Computed values

crystal	case	method	remark	result
OH-terminated α-cristobalite SiO₂(101) with 4.9 OH nm⁻² as single silanols	reaction O-H* + Si2Cl6 → O-SiCl3* + SiHCl3 (first ligand exchange; SiCl3 = trichlorosilyl), calculated in a cell of 1.63 square nanometers	r²SCAN+rVV10	not checked against measurements	adsorption energy prior to reaction (negative values indicate binding) -0.62 eV; net energy change from isolated reactants to isolated products -1.36 eV; overall reaction energy at the most favourable site found (isolated reactants → isolated products) -1.47 eV; reaction energy from isolated reactants to adsorbed products (before desorption) -1.68 eV; E_des of the gas-phase product 0.31 eV
otherwise H-covered Si(110)	reaction SiH2I2(g) → SiH2I* + I* (dissociative adsorption) at two bonded surface atoms (bare Si and bare Si), 1.25 nm² cell	RPBE//r²SCAN+rVV10	not checked against measurements	adsorption energy prior to reaction, negative for binding 0.10 eV; E(product) − E(separated reactants) -1.47 eV